First-principles data

| compound | symmetry | functional | remark | ω_max(Γ) [cm^-1] |
|---|---|---|---|---|
| Co4Pt3Ni3 | P3m1 | PET-OMat-S (machine-learned potential) | without LO-TO splitting | 290 |